We ran PBEsol on sodium indium gallium iodide (NaIn2GaI4) (P2/m) and found that its theoretical bandgap is 1.02 eV.